First-principles data

| Crystal | Symmetry | Functional | Result |
|---|---|---|---|
| V6GaSi | Pm-3 | r²SCAN | magnetization 0.26 T; spin polarization of the density of states at the Fermi level -41 % |
| RhFeLa2Si2 | #115 | r²SCAN | main component Vzz of the EFG tensor at La 1.28 ×10²¹ V/m²; ηQ(La) 0.95; La NQCC (absolute value) 6.36 MHz; max. NQR freq. (La) 1.23 MHz; main component Vzz of the EFG tensor at Fe 2.97 ×10²¹ V/m²; ηQ(Fe) 0.00 |
| Y3IrAl3Ge2 | P-62m | r²SCAN | shortest Ir–Al bond length 2.64 Å; shortest Al–Ge bond length 2.76 Å; shortest Y–Ir bond length 2.88 Å |
| NiNb4Si | #124 | r²SCAN | mean ε2 over 800–2500 nm (interband only, no Drude term) 49 |
| PtCuSr3O6 | #15 | HSE | theoretical bandgap 3.29 eV |
| In6Ni4Ba | #121 | r²SCAN | g(EF) 0.44 per eV per atom |
| Cu4YAs2 | #136 | r²SCAN | main component Vzz of the EFG tensor at Y -0.84 ×10²¹ V/m²; ηQ(Y) 0.58; main component Vzz of the EFG tensor at Cu 0.49 ×10²¹ V/m²; ηQ(Cu) 0.09; Cu NQCC (absolute value) 2.61 MHz; max. NQR freq. (Cu) 1.31 MHz |
| PaPdRbS3 | #63 | r²SCAN+rVV10 | main component Vzz of the EFG tensor at Rb 2.89 ×10²¹ V/m²; ηQ(Rb) 0.66; Rb NQCC (absolute value) 9.32 MHz; max. NQR freq. (Rb) 4.98 MHz |
| KTlPaI6 | P-31c | r²SCAN+rVV10 | theoretical bandgap 1.15 eV |
| CdGaAlSe4 | I-4 | HSE | theoretical bandgap 2.67 eV |
| Y4SiCSb | #63 | r²SCAN | position of the reflectivity dip 460 nm; reflectivity at the dip 37 % |
| Fe2CoNiSr4O12 | #8 | r²SCAN+U | site-resolved magnetic moment (Ni) 1.22 μ_B; site-resolved magnetic moment (Co) 2.39 μ_B |